## majindeite (Mg2Mo3O8)
r2SCANh results
calculated band gap: 2.78 eV

## F2OPt (#36)
r²SCAN results
calculated band gap: 1.32 eV

## RbBF4 (Pnma)
HSE results
calculated band gap: 10.33 eV

## AcBiOS2 (P4/nmm)
vdW-DF3-opt2 results
calculated band gap: 0.65 eV

## H11N30ReSi18 (#1)
HSE results
calculated band gap: 2.00 eV

## NZn2 (#147)
r²SCAN results
calculated band gap: 0.00 eV

## MgSc2GaZrN5 (P3m1)
HSE results
calculated band gap: 1.83 eV

## AuInMoS4 (#4)
r2SCAN+rVV10 results
calculated band gap: 1.50 eV